Calculated properties

Within r²SCAN, a Ga atom (bonded to 5 O; 3.41 Å from the defect) at an O vacancy holding one H (charge -1; as H on metal; the missing O was bonded to 3 Ga; nearest metals Ga at 1.6 Å, In at 2.2 Å, Ga at 2.3 Å, Ga at 2.9 Å and Ga at 3.4 Å) in indium gallium oxide (amorphous, 1 In per 2 Ga) (remark: not checked against measurements; a learned potential made the glass; metals trap two of the electrons, and in HSE06 such forms are almost never as stable as charge +1; without the cell's charged background, about 0.2 eV higher per unit of positive charge; with the core hole its sign may differ) is found to have an initial-state Ga 1s core-level binding energy shift relative to the Ga average in the defect-free film of 0.02 eV and an initial-state gallium 1s core-electron binding energy minus that of the same atom without the defect of -0.05 eV.
Within r2SCAN+rVV10, the etch step (*Si)2(*SiH)SiH + CF3(g) → (*Si)2(*SiH)Si• + CHF3(g) (CF3• taking H) on (2×1) Si(100) with one hydrogen atom chemisorbed on each atom of the surface dimers (simulation cell of 1.18 nm²) is found to have a C-H distance at the transition state (a bond that the reaction forms) of 1.88 Å and a silicon–hydrogen separation in the transition state for the bond that breaks of 1.55 Å.
Mg substituting for one Si atom at a depth of 0.7 Å in Si/Ti-terminated TiSi(210) (unit-cell axes b < c < a, Mg not retained on the lattice site) was studied in rev-vdW-DF2, where its Δz of Mg from the topmost clean-surface atoms (positive outward) equals 0.91 Å, its displacement Δr of Mg from its nominal lattice site equals 1.59 Å, its distance from the magnesium atom to its nearest silicon neighbor equals 2.62 Å, its distance from the magnesium atom to its nearest titanium neighbor equals 2.86 Å, its Bader net atomic charge Q(Mg) equals 0.83 e and its maximum host-atom displacement equals 0.08 Å.
The removal of one surface atom as NH3(g) on AlN(0001) after 4.0 HCl per nm² adsorb on a surface having three Al–OH and one Al–H2O per four top-layer Al atoms (surface area of 1.00 nm² per cell) was studied in RPBE//r2SCAN+rVV10 (remark: not checked against measurements; a rebuilt layer, which a real surface needn't reach; an upper bound; the polar slab has an unscreened field; the starting surface has a lower form), where its lowest removal energy found among the sites, with any ligands supplied by the surface equals 1.51 eV.
Within RPBE//rev-vdW-DF2, the reaction Ru(MeCp)2* → Ru(cyclo[C(CH2)CHCHCHCH])(MeCp)* + H* on Ru(0001) precovered with 7.5 CO per nm² (in-plane cell area 1.59 nm²) (remark: any barrier to entering the layer is left out) is found to have a TS energy vs. gas-phase reactant of 2.15 eV.
A surface Zr atom (bonded to 6 O, and to O of the adsorbate; 1.4 Å below the adsorbate-free surface's top heavy atom; one of 2 alike) beside reacted EtCOOH (split into C3H5O2 (on Zr) and H (on O)) on clean m-ZrO2(-111) (surface coverage 0.75 nm⁻²) was studied in HSE06 ΔSCF on r2SCAN+rVV10 geometries (remark: its lab check passed, but had no case like this; other products may be lower; less sure for a transition metal in a compound), where its Zr 3d5/2 binding energy shift relative to the substrate peak equals -0.01 eV.
Within binary-encounter-Bethe (BEB) theory on G0W0 levels//ωB97X-D3(BJ), gaseous GaMe3(NCMe) (name: (acetonitrile)trimethylgallium) (remark: not checked against measurements) is found to have a total EI cross section (10 eV) of 0.388 Å², a total EI cross section (12 eV) of 1.05 Å², a total EI cross section (15 eV) of 3.29 Å², a total EI cross section (20 eV) of 7.73 Å², a total EI cross section (30 eV) of 14.2 Å² and a total EI cross section (50 eV) of 19.3 Å².
The Y_Hf–Ta_Hf pair in m-HfO2 (charge +1, spin 1/2, about C1 symmetry, nucleus: Y with 7 O at 2.16 to 2.37 Å, part of the defect, 2.37 Å from the atom with the most spin) was studied in r2SCAN on HSE06 geometries, where its ∫(ρ↑ − ρ↓) dV over the atom's Voronoi cell equals -0.004 electrons.
Within HSE06, the N_O–Cl_O pair in beta-Ga2O3 (No. 12) (charge +1, spin 1/2, on the O site with 3 Ga at a mean 1.91 Å and the O site with 3 Ga at a mean 1.87 Å, about C1 symmetry, nucleus: Ga with 4 O at 1.82 to 1.88 Å, 3.4 Å from the atom with the most spin) (remark: the isotropic part lacks core polarization) is found to have a Fermi contact term for ⁶⁹Ga of -6.92 MHz and an axial hyperfine coupling constant b of ⁶⁹Ga (with A∥ = a + 2b) of 0.39 MHz.
Within r2SCAN + Kubo-Greenwood on PBEsol geometries, argon atoms randomly occupying cobalt lattice sites in CoSi2 (No. 225) (concentration 9% on the cobalt sublattice, 2.9 per 100 sites overall, frozen ions, orientationally averaged) (remark: many defects may have changed form on relaxing) is found to have a residual resistivity ρ_0 of 91.5 μΩ cm and a ρ_res/c (c = defect concentration) of 32 μΩ cm per % of sites.
Within ωB97M-V//r2SCAN+rVV10, a neutral B atom on Al's site in hydrogen-covered AlN(0001) (0.75 ML H coverage, 1.00 nm² surface cell) (remark: r2SCAN+rVV10 missed its lab check) is found to have an E_seg (atomic layer 5 → covered site in layer 1, negative = favorable) of -0.96 eV, a segregation energy from the fifth atomic layer to a threefold site in the top atomic layer (negative if favorable) of -1.28 eV and a segregation energy, E(atomic layer 3) − E(atomic layer 5) of -0.20 eV.
S-site O in the core of the 30° S-core Shockley partial in ZnS (No. 216) (Burgers vector 1/6⟨112⟩, line along ⟨110⟩, glide plane (111), core structure: glide set, unreconstructed, one defect per 15.2 Å of line) was studied in HSE06 on r2SCAN geometries (remark: not checked against measurements), where its lowest-formation-energy charge state in the dislocation core, E_F at midgap equals 0.00 e and its stable q (bulk site, E_F − E_V = E_g/2) equals 0.00 e.
Within HISS, Ag on Si's site in 3C-SiC (F-43m) (net spin 3 μB at charge 0 and 2 μB at charge -1) (remark: the spin is unsure; such values missed their lab check) is found to have a reorganization energy in charge state 0, from the optimized geometry of charge state -1 of 0.28 eV, a HR factor, q = 0, starting at the q = -1 geometry of 4.4, an effective phonon energy ħΩ in charge state 0, along the 0/-1 configuration coordinate of 53 meV, a reorganization energy in charge state -1, from the optimized geometry of charge state 0 of 0.29 eV, a HR factor, q = -1, starting at the q = 0 geometry of 4.4 and an effective phonon energy ħΩ in charge state -1, along the 0/-1 configuration coordinate of 56 meV.
Within r2SCAN+rVV10, a surface O atom (bonded to H and Si, and to W of the adsorbate; 0.1 Å above the adsorbate-free surface's top heavy atom) beside the adsorbed product of the step W(CO)6 → W(CO)5* + CO on SiO2(101) (α-cristobalite, single SiOH: 4.9 nm⁻²) (surface coverage 0.61 nm⁻²) (remark: the product may have lower forms) is found to have a d_O-H of 0.97 Å, a d_O-Si of 1.65 Å and an O–W bond length to the adsorbate of 2.31 Å.
Within HSE06 on r2SCAN geometries, an O atom (bonded to 2 In and 2 Zn; 3.86 Å from the defect) at two interstitial H from a split H2 (charge 0; as one H on metal and a hydroxyl; the metals nearest to either H are Zn at 1.7 Å, Zn at 1.8 Å, Zn at 2.2 Å, In at 2.6 Å and In at 2.8 Å) in a-InGaZnO (In:Ga:Zn = 2:1:3) (remark: such values missed their lab check; a learned potential made the glass) is found to have a C_Q (e²qQ/h) of ¹⁷O of -2.26 MHz.
the gas-phase dissociative electron attachment e⁻ + SbH2(NEt2) → SbH(NEt2)⁻ + H was studied in CCSD(T)//ωB97X-D3(BJ) (remark: not checked against measurements), where its reaction threshold energy from thermochemistry at 0 K equals 1.46 eV.
A Si atom (bonded to 1 B at 2.07 Å and 3 Si at 2.36 to 2.40 Å; bonded to the added B; 0.8 Å into the Si from the interface) at a Si dangling bond (backed by two O and one Si) with B in place of the Si (charge 0; 1.0 Å into the amorphous SiO2 from the interface) in a stack of SiO2 on (110)-oriented Si was studied in HSE06 ΔSCF (remark: atoms' shifts narrowly missed their lab check; one small model of the interface; the frozen core made Si's shifts 12% too large in test molecules), where its Si 2p binding energy shift with respect to the average in the interior of defect-free silicon equals -0.13 eV.
the reaction Ni(CH2CHCH2)(Cp)* → Ni(CH2CHCH2)* + (Cp)* on Al/Ni-terminated NiAl(110) precovered with 12.8 Al per nm² (in-plane cell area 0.94 nm²) was studied in harmonic transition-state theory on r2SCAN+rVV10//rev-vdW-DF2 (remark: the same calculation in rev-vdW-DF2 missed its lab check on clean surfaces' barriers; the barrier may be far too high, as the path may not begin at the reactant's lowest pose; the saddle has no imaginary mode on a rigid slab; DFT didn't follow the whole path), where its log10 of the reactive sticking probability at 300 °C equals 0.0.
La on Zr's site next to Ta on Hf's site in HfZrO4 (Pc) (polar orthorhombic phase, Hf and Zr in alternate (001) planes, charge -1, spin 1/2, about C1 symmetry, nucleus: O with 1 Ta at 2.14 Å, 2 Zr at 2.14 to 2.29 Å and 1 Hf at 2.20 Å, 2.14 Å from the atom with the most spin) was studied in DD-PBE0 on HSE06 geometries (remark: the sign means little, as η is near 1), where its eQV_zz/h at the ¹⁷O nucleus equals -1.05 MHz.
Within r²SCAN, an O atom (bonded to 4 Zn; 2.58 Å from the defect) at interstitial H (charge -1; as H on metal; nearest metals Zn at 1.6 Å, Zn at 1.7 Å, Zn at 2.4 Å, Zn at 2.4 Å and Zn at 3.0 Å) in gallium zinc oxide (amorphous, 1 Ga per 5 Zn) (remark: such values missed their lab check; a learned potential made the glass; usually not the lowest form at this charge) is found to have a C_Q (e²qQ/h) of ¹⁷O of 2.74 MHz and an electric field gradient asymmetry parameter of 0.72.
Within r²SCAN, Li on Ga's site next to Sn on Ga's site in wurtzite GaN (P63mc) (charge -1, atom: Sn with 4 N at 1.99 to 2.09 Å, part of the defect) is found to have a ground-state q_Bader(Sn) of 1.99 e.
An O atom (bonded to 1 In and 2 Ga; 3.74 Å from the defect) at an O vacancy (charge +2; the missing O was bonded to 3 Ga; nearest metals Ga at 2.4 Å, Ga at 2.7 Å, Ga at 2.9 Å, Ga at 3.3 Å and Ga at 3.5 Å) in a-InGaZnO (In:Ga:Zn = 1:4:1) was studied in HSE06 on r2SCAN geometries (remark: such values missed their lab check; a learned potential made the glass), where its C_Q (e²qQ/h) of ¹⁷O equals 4.94 MHz.
Within TASK, O interstitial near the amorphous HfO2/amorphous InGaZn4O7 interface (site in a-InGaZn4O7 at 4.0 Å from interface no. 2, bound to 1 O in the +2 state and to 4 Zn in the -2 state) (remark: one site in one model; the glass itself may hold the carrier; the same calculation in HSE06 missed its lab check) is found to have a defect level (0/-2) above E_V of a-InGaZn4O7 of 0.68 eV.
Within ωB97M-V/SMD//B3LYP-D4, the aqueous cleavage of the Ge-Si bond of Ge(OH)2-Si on an edge of a ten-atom cage cut from silicon and capped with H, as on a (100) face, with Si elsewhere (a cluster model of SiGe) by water (pure water, 3 explicit water molecules added, direct reaction, no adduct formed) (remark: this method missed its lab check; the change with temperature is unreliable; rough, as its top isn't a saddle; ωB97M-V's barriers for Ge and SiGe are far above those from measured etch rates) is found to have an effective activation Gibbs energy at 80 °C (maximum rise above the lowest preceding minimum, reactants included) of 141.5 kJ mol⁻¹, a log10 of the Eyring rate constant per bond (s⁻¹) in pure water at 80 °C of -8.1, an effective activation Gibbs energy at 160 °C (maximum rise above the lowest preceding minimum, reactants included) of 157.4 kJ mol⁻¹ and a log10 of the Eyring rate constant per bond (s⁻¹) in pure water at 160 °C of -6.0.
Within PBEsol, non-centrosymmetric orthorhombic Pca21 HfO2 with Se on 1.56% of the anion positions (no applied stress or strain, modeled with a Hf32O63Se cell) (remark: not checked against measurements) is found to have a Hill-averaged bulk modulus of 213 GPa and a G_H of 107 GPa.
An O atom (bonded to 2 Si at 1.62 Å with an angle of 126°; 3.4 Å from the defect's centre; 4.2 Å into the amorphous SiO2 from the electrode's outer plane) at interstitial F (1.7 Å into the amorphous SiO2 from the electrode's outer plane) in a stack of Mo(110)/a-SiO2/Mo(110) (+1.8 O/nm²) was studied in LAK ΔSCF on r2SCAN geometries (remark: atoms' shifts narrowly missed their lab check; one small model of the interface; the stack has a lower, rebuilt form; the shift's zero is unsure by a few tenths of an eV), where its O 1s XPS chemical shift from the mean binding energy 3–5.5 Å from the metal electrode in defect-free amorphous SiO2 equals 0.02 eV.
O adsorbed on clean Ir(100), coverage 3.4 nm⁻² (surface area of 1.18 nm² per cell) was studied in r2SCAN+rVV10, where its pre-modification mean Bader charge of surface Ir that becomes bonded to 1 added O equals -0.06 e, its post-modification mean Bader charge of surface Ir bound to 1 added O equals 0.34 e, its ⟨d(Ir–Ir)⟩ of the intact back bonds before modification for surface Ir bonded to 1 of the added O atoms equals 2.673 Å and its avg. Ir-Ir back bond length, modified surface, intact bonds, surface Ir with 1 added O equals 2.716 Å.
diffusion of the pair of substitutional Sn and a vacancy on Si sites along the coincidence interface of tetragonal MoSi2(110) with Ti-terminated TiN(111) (coincidence-site match of 4:9 surface cells, θ = 0.1°, TiN strain 0.9%, 0.6%) was studied in RPBE (remark: the same calculation in r2SCAN missed its lab check; an idealized interface), where its barrier height for diffusive migration along [-111] equals 2.47 eV, its migration activation energy in-plane, at right angles to [-111] equals 2.47 eV and its excess migration barrier over bulk for the easiest direction equals 1.66 eV.
Within transition-state theory on r2SCAN+rVV10, one H2O molecule on free-standing graphene with a four-atom hole (one C and its three neighbours) (remark: not checked against measurements; assumes that the spin changes freely; rough, by a factor of ten or more; no tunnelling) is found to have a log10 of the number of permeation-barrier crossings per pore per second from feed gas at 1 bar and 25 °C of -43.9, a log₁₀ of the preexponential factor A in s⁻¹ for crossing the membrane, per opening, from gas at 25 °C and 1 bar of 2.9, a log10 of the number of permeation-barrier crossings per pore per second from feed gas at 1 bar and 400 °C of -16.8 and a log₁₀ of the preexponential factor A in s⁻¹ for crossing the membrane, per opening, from gas at 400 °C and 1 bar of 3.9.
An In atom (bonded to 6 O and 1 H; to 6 O without the defect; 2.11 Å from the defect) at an O vacancy with one H 2.2 Å away (charge -1; as H on metal; the missing O was bonded to 2 Ga and 1 Zn; the metals nearest to the vacant site are Ga at 1.6 Å, Ga at 1.6 Å, Zn at 2.1 Å, Ga at 3.2 Å and Zn at 3.4 Å) in amorphous InGaZnO4 (cooled at 3 K/ps) was studied in LAK on r2SCAN geometries (remark: such values missed their lab check, which had only other elements; a learned potential made the glass; metals trap two of the electrons, and in HSE06 such forms are almost never as stable as charge +1), where its ¹¹⁵In quadrupolar coupling constant C_Q equals 117 MHz.
Within PBEsol ΔSCF on r2SCAN+rVV10 geometries, a C atom (bonded to 3 H and Si; one of 6 alike) of intact adsorbed SiMe3(NHSiMe3) on bare Ge(100) in the p(2×2) buckled-dimer reconstruction (surface coverage 0.78 nm⁻²) (remark: its lab check passed, but had no case like this) is found to have a C 1s BE (vs. E_vac of the adsorbate-free surface, one-point calibration to experiment) of 289.43 eV.
A hydroxyl's O at an O vacancy holding two H (charge +2) in a-InGaZnO (In:Ga:Zn = 4:1:1) was studied in LAK ΔSCF on r2SCAN geometries (remark: a learned potential made the glass; some sites aren't minima in HSE06; some sites include a lasting rearrangement of the glass), where its 1σ spread of the O 1s core-level binding-energy shift over 7 sites equals 0.34 eV.